1. orthorhombic calcium metagermanate perovskite, at a temperature of 300 K: DFT (r2SCAN) wavenumber below which vibrational modes carry 50% of the heat current 95 cm-1, wavenumber below which vibrational modes carry 90% of the heat current 288 cm-1
2. NbFeSb in F-43m, at 600 K: DFT (r2SCAN) wavenumber below which vibrational modes carry 50% of the heat current 109 cm-1, wavenumber below which vibrational modes carry 90% of the heat current 204 cm-1
3. Al2SeS2 in I41md, tetragonal, at a temperature of 600 K: r²SCAN+rVV10 wavenumber below which vibrational modes carry 50% of the heat current 35 cm-1, wavenumber below which vibrational modes carry 90% of the heat current 206 cm-1
4. Na4GeO4 in P-1, at 300 K: DFT (r2SCAN) wavenumber below which vibrational modes carry 50% of the heat current 62 cm-1, wavenumber below which vibrational modes carry 90% of the heat current 168 cm-1